Relaxed structures from a DFT study of the aqueous equilibrium [Ce(C2O4)(H2O)6]²⁺ ⇌ [Ce(C2O4)(OH)(H2O)5]⁺ + H⁺; ligand, in any protonation state: oxalate

They can include metastable forms and fragments. Learned potentials proposed many of the starting structures.

A dissolved species (2 C, 1 Ce, 11 H and 10 O atoms, charge +1, singlet), relaxed in B3LYP-D4 in a continuum of water:
24
pbc="F F F"
Ce -0.285 0.122 -0.074
O -0.205 -0.593 -2.283
C 0.433 0.038 -3.205
O 0.51 -0.287 -4.386
C 1.146 1.329 -2.683
O 0.954 1.537 -1.427
O 1.808 2.032 -3.44
O 2.019 0.408 1.004
O -0.614 -0.611 2.319
O 1.012 -2.074 -0.043
O -1.939 -1.794 -0.06
O -2.079 1.085 -0.481
O -0.268 2.209 1.381
H 2.071 0.174 1.945
H 2.389 1.303 0.939
H -0.028 -0.218 2.985
H -0.602 -1.568 2.483
H 0.564 -2.809 -0.493
H 1.23 -2.405 0.844
H -2.847 -1.535 0.168
H -1.728 -2.551 0.511
H -2.694 1.511 0.14
H -1.136 2.523 1.682
H 0.29 2.174 2.176

A dissolved species (2 C, 1 Ce, 9 H and 9 O atoms, charge +1, singlet), relaxed in B3LYP-D4 in a continuum of water:
21
pbc="F F F"
Ce 0.261 -0.154 -0.384
O -1.916 -0.917 -0.276
C -2.281 -1.906 0.464
O -3.418 -2.352 0.571
C -1.095 -2.535 1.268
O 0.03 -1.941 1.049
O -1.276 -3.49 2.014
O 0.852 -1.284 -2.011
O -1.173 1.447 -1.645
O 2.288 -0.158 1.072
O 1.806 1.632 -1.265
O -0.345 1.509 1.357
H 1.186 -2.197 -1.955
H -0.878 2.369 -1.72
H -2.119 1.478 -1.429
H 2.781 0.673 1.168
H 2.202 -0.529 1.966
H 1.879 1.688 -2.232
H 1.634 2.538 -0.961
H 0.389 1.825 1.911
H -0.806 2.304 1.04

A dissolved species (2 C, 1 Ce, 9 H and 9 O atoms, charge +1, singlet), relaxed in B3LYP-D4 in a continuum of water:
21
pbc="F F F"
Ce -0.202 0.827 -0.037
O 0.084 -0.926 -1.93
C -0.766 -1.803 -1.999
O -0.735 -2.739 -2.912
C -1.946 -1.857 -0.989
O -1.922 -0.93 -0.129
O -2.761 -2.775 -1.127
O -1.123 2.086 -0.992
O 0.97 2.583 1.386
O 2.038 1.235 -1.213
O 1.182 -0.877 1.322
O -1.558 0.969 2.129
H -1.509 -3.33 -2.782
H 1.218 3.408 0.939
H 1.763 2.3 1.869
H 2.773 1.514 -0.644
H 2.377 0.483 -1.726
H 2.143 -0.784 1.221
H 1.019 -0.853 2.28
H -1.101 1.341 2.901
H -1.942 0.13 2.432

A dissolved species (2 C, 1 Ce, 11 H and 10 O atoms, charge +1, singlet), relaxed in B3LYP-D4 in a continuum of water:
24
pbc="F F F"
Ce -0.229 0.139 -0.128
O -0.436 -1.614 -1.628
C 0.201 -1.667 -2.745
O 0.112 -2.554 -3.589
C 1.153 -0.445 -2.965
O 1.115 0.404 -1.997
O 1.841 -0.359 -3.978
O 0.445 -1.938 1.216
O -1.765 1.18 -1.063
O 0.459 2.562 0.13
O 2.178 0.247 0.732
O -0.581 0.789 2.287
O -2.274 -1.139 0.716
H 0.976 -1.775 2.013
H -0.335 -2.432 1.518
H -2.488 1.661 -0.626
H 1.068 2.763 0.86
H -0.268 3.201 0.208
H 2.74 0.875 0.248
H 2.269 0.485 1.669
H 0.021 1.471 2.627
H -0.543 0.058 2.926
H -2.989 -1.167 0.059
H -2.671 -0.743 1.509

A dissolved species (2 C, 1 Ce, 11 H and 10 O atoms, charge +1, singlet), relaxed in B3LYP-D4 in a continuum of water:
24
pbc="F F F"
Ce 0.297 0.156 -0.038
O 0.367 -1.049 1.928
C -0.394 -2.06 2.172
O -0.386 -2.74 3.192
C -1.388 -2.381 1.006
O -1.28 -1.579 0.006
O -2.171 -3.323 1.095
O -0.373 -0.125 -2.439
O 0.477 1.825 1.87
O 1.506 -1.934 -0.76
O 0.178 2.475 -1.093
O 2.298 0.728 -0.248
O -1.985 1.134 0.432
H 2.214 -1.799 -1.411
H -0.375 -1.037 -2.772
H -0.661 2.691 -1.532
H -2.093 2.098 0.382
H 2.64 1.603 0
H 0.912 2.657 1.623
H 0.982 1.483 2.626
H 0.945 -2.639 -1.121
H -2.713 0.756 -0.087
H 0.13 0.394 -3.089
H 0.872 2.667 -1.744

A dissolved species (2 C, 1 Ce, 9 H and 9 O atoms, charge +1, singlet), relaxed in B3LYP-D4 in a continuum of water:
21
pbc="F F F"
Ce -0.309 0.007 -0.091
O 0.113 -0.359 2.145
C 0.14 -1.535 2.677
O 0.347 -1.792 3.856
C -0.123 -2.676 1.64
O -0.312 -2.231 0.444
O -0.133 -3.852 1.985
O 0.271 2.184 0.96
O -0.589 1.787 -1.877
O -2.351 0.273 0.057
O 2.095 0.198 -0.73
O -0.291 -1.158 -2.29
H 0.819 2.17 1.762
H 0.613 2.904 0.405
H -1.234 2.484 -1.673
H 0.228 2.251 -2.127
H -2.807 1.094 0.312
H 2.315 0.043 -1.664
H 2.549 1.019 -0.478
H -0.767 -0.724 -3.017
H -0.573 -2.088 -2.296

A dissolved species (2 C, 1 Ce, 11 H and 10 O atoms, charge +1, singlet), relaxed in B3LYP-D4 in a continuum of water:
24
pbc="F F F"
Ce 0.236 0.208 0.032
O 0.44 -1.063 1.957
C -0.29 -2.093 2.208
O -0.216 -2.805 3.205
C -1.339 -2.395 1.087
O -1.303 -1.547 0.119
O -2.094 -3.358 1.179
O -0.051 0.075 -2.455
O -0.139 1.724 1.983
O 1.374 -1.877 -0.838
O 0.395 2.64 -0.793
O 2.279 0.621 0.133
O -2.118 1.111 -0.295
H 2.125 -1.73 -1.436
H 0.699 -0.285 -2.957
H -0.185 2.896 -1.529
H -2.239 1.96 -0.751
H 2.936 0.023 0.529
H 0.092 2.653 1.819
H 0.328 1.473 2.796
H 0.793 -2.508 -1.292
H -2.724 0.488 -0.728
H -0.294 0.905 -2.898
H 1.292 2.883 -1.075

A dissolved species (2 C, 1 Ce, 11 H and 10 O atoms, charge +1, singlet), relaxed in B3LYP-D4 in a continuum of water:
24
pbc="F F F"
Ce -0.174 0.177 -0.091
O -0.451 -1.598 -1.554
C 0.102 -1.649 -2.715
O -0.039 -2.541 -3.546
C 1.025 -0.42 -3.007
O 1.05 0.432 -2.042
O 1.638 -0.333 -4.067
O 0.473 -1.851 1.333
O -1.771 1.232 -0.904
O 0.557 2.589 0.138
O 2.264 0.218 0.605
O -0.644 0.884 2.285
O -2.193 -1.161 0.756
H 1.065 -1.694 2.086
H -0.334 -2.243 1.707
H -2.709 1.144 -0.668
H 1.248 2.767 0.797
H -0.155 3.223 0.321
H 2.807 0.89 0.16
H 2.438 0.325 1.555
H -0.09 1.612 2.612
H -0.571 0.177 2.947
H -2.706 -1.555 0.032
H -2.83 -0.626 1.259

A dissolved species (2 C, 1 Ce, 9 H and 9 O atoms, charge +1, singlet), relaxed in B3LYP-D4 in a continuum of water:
21
pbc="F F F"
Ce 0.291 -0.158 -0.373
O -1.88 -0.929 -0.287
C -2.251 -1.917 0.455
O -3.385 -2.373 0.54
C -1.076 -2.526 1.288
O 0.049 -1.93 1.077
O -1.264 -3.471 2.045
O 0.919 -1.299 -1.977
O -1.14 1.432 -1.661
O 2.316 -0.137 1.095
O 1.821 1.641 -1.247
O -0.339 1.502 1.361
H 0.722 -2.245 -2.091
H -0.841 2.353 -1.747
H -2.085 1.47 -1.443
H 2.817 0.692 1.163
H 2.214 -0.468 2.002
H 1.889 1.699 -2.215
H 1.641 2.545 -0.941
H 0.388 1.828 1.918
H -0.806 2.291 1.038

A dissolved species (2 C, 1 Ce, 9 H and 9 O atoms, charge +1, singlet), relaxed in B3LYP-D4 in a continuum of water:
21
pbc="F F F"
Ce 0.272 -0.148 -0.378
O -1.903 -0.918 -0.281
C -2.265 -1.919 0.446
O -3.4 -2.373 0.541
C -1.08 -2.551 1.247
O 0.043 -1.949 1.039
O -1.258 -3.516 1.98
O 0.886 -1.282 -1.993
O -1.16 1.445 -1.655
O 2.288 -0.135 1.093
O 1.806 1.648 -1.251
O -0.36 1.504 1.365
H 1.097 -2.231 -1.938
H -0.866 2.367 -1.733
H -2.107 1.477 -1.44
H 2.78 0.698 1.18
H 2.19 -0.488 1.992
H 1.895 1.692 -2.218
H 1.613 2.556 -0.963
H 0.369 1.837 1.915
H -0.842 2.288 1.051

A dissolved species with 12 outer waters (2 C, 1 Ce, 35 H and 22 O atoms, charge +1, singlet), relaxed in B3LYP-D4 in a continuum of water:
60
pbc="F F F"
Ce -0.035 1.201 -0.292
O -0.01 1.009 -2.69
C 0.607 1.851 -3.439
O 0.679 1.81 -4.667
C 1.302 3.002 -2.645
O 1.174 2.898 -1.374
O 1.903 3.895 -3.243
O 2.263 1.399 0.686
O -0.651 -0.556 1.433
O 1.296 -0.854 -0.922
O -2.027 -0.303 -1.029
O -1.619 2.488 -0.462
O -0.108 2.23 1.975
H 2.591 0.993 1.52
H 2.922 1.119 0.003
H -0.086 -0.483 2.243
H -0.624 -1.495 1.122
H 0.821 -1.539 -1.457
H 1.605 -1.331 -0.115
H -2.645 -0.344 -0.269
H -1.749 -1.219 -1.188
H -2.606 2.381 -0.38
H -1.044 2.361 2.282
H 0.303 1.635 2.641
O -0.114 -2.794 -2.212
H 0.387 -3.492 -2.659
H -0.569 -2.274 -2.929
O -3.311 0.009 1.522
H -2.37 -0.252 1.679
H -3.855 -0.668 1.952
O 4.578 -1.52 0.926
H 3.771 -2.079 0.938
H 5.326 -2.126 1.041
O 0.892 0.118 3.534
H 0.706 -0.089 4.462
H 1.869 0.051 3.418
O -1.18 -1.108 -4.009
H -0.802 -0.304 -3.577
H -2.141 -0.988 -3.958
O -2.696 2.47 2.753
H -3.059 1.62 2.419
H -2.805 2.431 3.715
O -4.29 2.037 -0.282
H -4.353 1.603 -1.162
H -4.154 1.304 0.348
O 3.517 0.165 2.828
H 4.032 -0.45 2.253
H 4.165 0.732 3.273
O -3.946 0.766 -2.76
H -3.221 0.291 -2.298
H -4.582 0.077 -3.003
O 1.997 -2.418 1.285
H 1.813 -1.907 2.089
H 1.164 -2.909 1.104
O 3.893 0.216 -1.198
H 3.051 -0.226 -1.426
H 4.298 -0.398 -0.548
O -0.549 -3.125 0.493
H -1.2 -3.796 0.747
H -0.525 -3.115 -0.492

A dissolved species with 12 outer waters (2 C, 1 Ce, 35 H and 22 O atoms, charge +1, singlet), relaxed in B3LYP-D4 in a continuum of water:
60
pbc="F F F"
Ce -0.161 0.329 -0.771
O -0.155 -0.429 -2.994
C 0.365 0.216 -3.967
O 0.432 -0.169 -5.138
C 0.956 1.601 -3.557
O 0.846 1.841 -2.297
O 1.465 2.342 -4.393
O 1.997 1.115 0.329
O -0.522 -0.239 1.658
O 1.555 -1.469 -0.914
O -1.368 -1.911 -0.658
O -2.083 0.979 -1.273
O -0.49 2.516 0.464
H 1.881 1.15 1.311
H 2.219 2.037 0.036
H 0.158 0.166 2.25
H -0.474 -1.218 1.807
H 1.224 -2.213 -1.47
H 1.861 -1.892 -0.072
H -2.34 -1.74 -0.554
H -1.094 -2.407 0.15
H -2.586 1.61 -0.703
H -1.445 2.674 0.685
H 0.006 2.608 1.291
O -0.381 -2.922 1.679
H -0.73 -3.518 2.358
H 0.602 -3.044 1.652
O 0.215 -3.439 -2.347
H 0.278 -4.352 -2.03
H -0.551 -3.047 -1.87
O -3.246 0.161 2.085
H -2.269 0.031 2.066
H -3.529 -0.048 2.987
O -3.93 -1.051 -0.348
H -3.823 -0.711 0.569
H -3.602 -0.308 -0.891
O 4.522 -0.03 0.553
H 4.657 -0.756 -0.076
H 3.637 0.34 0.328
O -3.142 2.549 0.724
H -3.812 3.264 0.838
H -3.367 1.813 1.336
O 0.008 -2.998 -5.141
H 0.065 -3.188 -4.18
H 0.115 -2.025 -5.195
O -4.947 4.608 0.94
H -4.902 5.081 1.786
H -5.875 4.334 0.865
O 2.281 -2.823 1.359
H 2.838 -3.597 1.186
H 2.778 -2.266 2.009
O 3.595 -1.014 2.904
H 4.257 -1.23 3.578
H 4.091 -0.658 2.121
O 1.585 0.809 2.997
H 1.64 1.495 3.678
H 2.327 0.175 3.158
O 2.488 3.502 -0.872
H 1.871 3.113 -1.534
H 2.009 4.256 -0.495

A dissolved species with 12 outer waters (2 C, 1 Ce, 33 H and 21 O atoms, charge +1, singlet), relaxed in B3LYP-D4 in a continuum of water:
57
pbc="F F F"
Ce -1.388 -1.755 1.053
O -3.603 -0.971 1.101
C -4.429 -1.253 2.052
O -5.59 -0.87 2.135
C -3.801 -2.172 3.149
O -2.576 -2.482 2.91
O -4.465 -2.528 4.118
O -1.575 -3.61 0.15
O -1.697 -0.905 -1.365
O 0.254 -1.782 2.84
O 0.829 -1.923 -0.097
O -0.747 0.621 1.106
H -1.149 -3.788 -0.711
H -1.077 -0.168 -1.5
H -2.592 -0.504 -1.488
H 1.172 -2.073 2.601
H 0.32 -0.899 3.289
H 0.691 -2.275 -1.01
H 1.212 -1.013 -0.163
H 0.16 0.697 0.698
H -1.338 1.244 0.599
O -2.287 2.238 -0.395
H -3.078 1.712 -0.668
H -2.625 3.066 -0.02
O -4.092 0.368 -1.174
H -4.947 0.347 -1.627
H -4.196 -0.117 -0.32
O -0.15 -2.993 -2.383
H -0.82 -2.28 -2.397
H 0.204 -3.053 -3.283
O 1.745 2.316 -2.031
H 2.301 1.819 -2.678
H 0.816 2.312 -2.374
O 3.086 2.162 1.81
H 2.523 2.418 2.557
H 3.04 2.922 1.177
O 0.072 0.757 3.771
H -0.273 0.96 2.874
H 0.885 1.279 3.853
O 3.465 0.775 -3.529
H 3.054 0.232 -4.219
H 3.662 0.148 -2.791
O 2.944 4.01 -0.215
H 2.478 3.485 -0.909
H 2.389 4.792 -0.07
O 3.925 -0.729 -1.249
H 3.694 -1.669 -1.308
H 3.2 -0.33 -0.721
O -0.879 2.296 -2.781
H -1.392 2.307 -1.938
H -1.156 1.485 -3.234
O 1.741 0.609 0.041
H 2.244 1.077 0.757
H 1.714 1.247 -0.723
O 2.588 -2.769 1.863
H 2.153 -2.606 0.998
H 3.363 -2.186 1.869

A dissolved species with 12 outer waters (2 C, 1 Ce, 33 H and 21 O atoms, charge +1, singlet), relaxed in B3LYP-D4 in a continuum of water:
57
pbc="F F F"
Ce -0.183 -1.524 0.193
O -2.494 -1.518 0.721
C -3.027 -2.263 1.625
O -4.214 -2.281 1.938
C -2 -3.193 2.345
O -0.795 -3.05 1.919
O -2.369 -3.961 3.23
O -0.246 -3.061 -1.129
O -1.206 0.023 -1.528
O 1.916 -2.242 1.191
O 1.651 -0.129 -0.798
O -0.167 0.206 1.917
H 0.109 -3.035 -2.076
H -0.667 0.843 -1.671
H -2.104 0.337 -1.255
H 2.715 -1.663 1.172
H 1.92 -2.79 2.017
H 1.378 0.775 -1.101
H 2.471 -0.042 -0.249
H 0.69 0.653 2.008
H -0.854 0.929 1.788
O 0.503 2.114 -1.715
H 0.274 2.825 -1.061
H 0.737 2.554 -2.546
O -3.1 4.004 2.958
H -2.725 4.111 3.845
H -2.713 4.74 2.422
O -0.239 3.819 0.254
H 0.526 3.878 0.847
H -0.846 3.155 0.681
O 5.155 -1.741 -1.386
H 4.421 -1.641 -2.038
H 5.92 -1.309 -1.795
O 1.44 -3.867 3.292
H 0.521 -3.71 2.973
H 1.475 -3.459 4.171
O -1.95 2.078 1.417
H -2.635 1.712 0.811
H -2.413 2.675 2.058
O 3.893 -0.484 0.646
H 4.493 -0.887 -0.036
H 4.431 0.104 1.196
O 0.636 -2.909 -3.618
H -0.027 -2.244 -3.924
H 1.468 -2.398 -3.49
O 2.881 -1.376 -2.956
H 2.403 -0.89 -2.242
H 3.051 -0.713 -3.643
O -1.352 -1.071 -4.103
H -1.179 -0.346 -4.723
H -1.336 -0.653 -3.211
O -1.986 5.822 1.202
H -1.494 6.569 1.577
H -1.302 5.234 0.81
O -3.549 0.705 -0.343
H -4.458 0.763 -0.676
H -3.45 -0.177 0.089

A dissolved species with 12 outer waters (2 C, 1 Ce, 37 H and 23 O atoms, charge +1, singlet), relaxed in B3LYP-D4 in a continuum of water:
63
pbc="F F F"
Ce -0.492 1.022 -1.595
O 0.12 -0.628 -3.186
C 0.458 -0.333 -4.395
O 0.844 -1.126 -5.249
C 0.347 1.194 -4.714
O -0.031 1.899 -3.71
O 0.615 1.614 -5.838
O 0.937 3.001 -1.192
O 1.385 -0.09 2.2
O 1.513 -0.028 -0.512
O -1.338 -1.155 -0.64
O -2.467 1.394 -1.873
O -0.954 1.714 0.725
H 1.123 3.093 -0.222
H 1.807 2.753 -1.592
H 1.235 0.842 2.429
H 2.343 -0.259 2.362
H 1.57 -0.972 -0.79
H 1.457 -0.031 0.481
H -1.588 -1.012 0.317
H -0.624 -1.814 -0.638
H -3.32 1.017 -1.495
H -1.316 0.975 1.273
H -0.135 2.052 1.161
O -2.047 -0.499 1.84
H -3.038 -0.543 1.895
H -1.696 -1.008 2.586
O 3.109 1.646 -2.133
H 2.785 0.963 -1.508
H 4.034 1.803 -1.895
O 3.036 -2.955 0.793
H 2.85 -2.778 -0.145
H 2.142 -2.962 1.211
O 4.03 -0.757 2.058
H 4.605 -1.047 2.781
H 3.77 -1.578 1.562
O 1.282 5.005 3.203
H 2.16 5.322 3.47
H 0.839 4.79 4.04
O -5.073 -3.08 0.556
H -4.608 -3.807 0.997
H -4.559 -2.904 -0.268
O 3.978 1.939 1.345
H 4.054 0.974 1.519
H 4.29 2.055 0.434
O 1.394 2.838 1.506
H 1.384 3.611 2.119
H 2.329 2.511 1.474
O -4.715 -0.623 1.644
H -5.339 -0.414 2.357
H -4.913 -1.554 1.361
O 0.544 -2.721 2.039
H 0.63 -1.748 2.14
H -0.207 -2.846 1.439
O -4.724 0.286 -1.02
H -4.772 0.141 -0.05
H -4.52 -0.609 -1.372
O 1.542 -2.497 -1.758
H 1.008 -3.272 -1.527
H 1.001 -1.997 -2.413
O -3.689 -2.223 -1.662
H -2.788 -1.92 -1.403
H -3.596 -2.659 -2.522

A dissolved species with 12 outer waters (2 C, 1 Ce, 37 H and 23 O atoms, charge +1, singlet), relaxed in B3LYP-D4 in a continuum of water:
63
pbc="F F F"
Ce 0.511 0.702 -1.844
O -0.18 0.191 -4.051
C 0.572 0.386 -5.068
O 0.304 0.111 -6.239
C 1.949 1.041 -4.712
O 2.094 1.279 -3.456
O 2.775 1.279 -5.59
O 1.813 2.724 -1.078
O 2.324 -0.122 -0.231
O 1.556 -1.549 -2.562
O -1.121 -1.036 -1.251
O -0.994 2.093 -2.135
O -0.197 1.272 0.542
H 1.312 3.325 -0.477
H 2.12 3.268 -1.821
H 2.583 0.604 0.359
H 1.977 -0.815 0.369
H 1.285 -2.24 -1.916
H 2.522 -1.498 -2.495
H -1.719 -0.763 -0.509
H -0.66 -1.859 -0.964
H -1.406 2.847 -1.627
H -1.089 0.864 0.713
H 0.385 0.983 1.289
O -2.548 0.02 0.781
H -3.243 0.691 0.591
H -2.664 -0.306 1.706
O 1.246 0.538 2.727
H 2.114 0.942 2.879
H 1.419 -0.406 2.483
O 3.686 -3.457 2.002
H 3.688 -3.703 1.044
H 4.478 -2.911 2.126
O 0.569 -3.142 -0.563
H 0.832 -2.791 0.328
H 0.124 -3.99 -0.414
O -3.507 1.022 -2.648
H -3.465 0.054 -2.618
H -2.568 1.314 -2.562
O 0.088 3.95 0.707
H -0.104 2.987 0.828
H 0.373 4.278 1.573
O 1.394 -2.01 1.765
H 2.215 -2.523 1.974
H 0.666 -2.37 2.34
O -2.488 -0.887 3.349
H -3.284 -1.018 3.885
H -1.966 -0.169 3.801
O -2.276 4.038 -0.775
H -2.965 3.45 -0.395
H -1.602 4.17 -0.076
O -4.147 2.019 -0.187
H -5.095 2.143 -0.025
H -4.07 1.652 -1.105
O 3.339 -4.127 -0.655
H 3.832 -3.575 -1.282
H 2.41 -3.833 -0.746
O -0.65 -2.933 3.264
H -1.364 -2.249 3.298
H -1.063 -3.709 2.855
O -0.872 0.992 4.416
H -1.176 1.894 4.236
H -0.073 0.872 3.849
